We ran r2SCAN on aluminum incorporated on the zinc sublattice (Al_Zn) (site 2 of 4) in HgZn₂SSe₂ (Pm) (substituted fraction x = 1/8) and found that its a-axis lattice constant is 7.013 Å, its lattice parameter b is 4.056 Å, its unit cell dimension c is 10.16 Å, its ⟨d⟩ from the doped site to its 4 NNs is 2.375 Å and its volume change per atom is 1.512 %.

We ran r2SCAN on niobium incorporated on the titanium sublattice (Nb_Ti) in intermetallic Ti₂CrCo (Fm3̄m) (substituted fraction x = 1/16) (remark: doubtful) and found that its a-axis lattice constant is 6.032 Å, its ⟨d⟩ from the doped site to its 8 NNs is 2.642 Å and its volume change per atom is 0.446 %.

When Zr3S4Se2 (P-3m1) is calculated with r2SCAN+D3(BJ), the a-axis lattice constant is 3.709 Å and the unit cell dimension c is 17.87 Å.

When TiMoCN (P-3m1) is calculated with r2SCAN, the a-axis lattice constant is 2.916 Å and the unit cell dimension c is 11.02 Å.